* Sr2Ge3O8 (space group C2/m), Al on Ge's site, site 4h at 0 0.26 0.5: r2SCAN with HSE06 band edges unpaired electron count at charge +1 0.00, unpaired electron count at charge 0 1, unpaired electron count at charge -1 0.00
* Cu₂GaBS₄ (space group I-4), point defect Be_B, in the growth that favours it most: r2SCAN with HSE06 band edges formation energy E_f of the defect with charge 0 for a Fermi level at the top of the valence band 1.01 eV, formation energy E_f of the defect with charge -1 for a Fermi level at the top of the valence band 1.10 eV
* SrGe2 (space group P-3m1), (0001) surface, ending in half a plane of Sr over Ge: r2SCAN isotropic surface stress f (tensile positive) 0.7 N/m
* BaSiF₆ (space group R-3m), (11-20) surface plane, outermost layer 2 F, subsurface BaSiF₂, from the bulk band edges: HSE06 E_vac − E_CBM 0.29 eV